DFT results

compound, case, method, remark, result
the reaction CH3C(CH2)C(CH2)(CH3)O* + O* → CH3C(CH)C(CH2)(CH3)O* + OH* on Ru(0001), -, harmonic transition-state theory on optB88-vdW//rev-vdW-DF2, the same calculation in rev-vdW-DF2 missed its lab check on barriers, "log10 of the forward rate coefficient in s⁻¹ per surface site at 200 °C, for unit coverages of the reactants -2.7; log10 of the forward rate coefficient in s⁻¹ per surface site at 300 °C, for unit coverages of the reactants 0.1; log10 of the forward rate coefficient in s⁻¹ per surface site at 400 °C, for unit coverages of the reactants 2.0; common logarithm of the rate constant of the back reaction in s⁻¹ per site, at 300 °C and unit coverages 4.0"
the reaction H2* + Cl* → HCl* + H* on Mo(110) precovered with 8.9 Cl per nm², 1.12 nm² cell, harmonic transition-state theory on optB88-vdW//rev-vdW-DF2, "the same calculation in rev-vdW-DF2 missed its lab check on clean surfaces' barriers; the barrier may be too high, as the path starts above the reactants' lowest state; the layer rearranges into a higher form than its reference, and a lower one may exist", "log10 of the forward rate coefficient in s⁻¹ per surface site at 200 °C, for unit coverages of the reactants -0.2; log10 of the forward rate coefficient in s⁻¹ per surface site at 300 °C, for unit coverages of the reactants 1.4; log10 of the forward rate coefficient in s⁻¹ per surface site at 400 °C, for unit coverages of the reactants 2.5"